We ran HSE06 on r²SCAN geometries on a Zn atom (neighbours O at 1.90, 1.96 and 2.02 Å; nearest metal In at 3.03 Å; 1.89 Å from the defect) at an O vacancy (charge +1; the missing O was bonded to 2 In and 2 Zn; nearest metals Zn at 1.9 Å, In at 2.1 Å, In at 2.4 Å, Ga at 3.0 Å and Zn at 3.4 Å) in amorphous InGaZnO4 (a-InGaZnO4) (remark: a learned potential made the glass; it may ionize in a larger cell; this form is never the stable one in HSE06) and found that its s-projected atomic spin population (PAW sphere) is 0.045 electrons, its p-electron spin moment of the atom within its PAW sphere is 0.042 electrons and its local d spin magnetization in the PAW sphere is 0.007 electrons.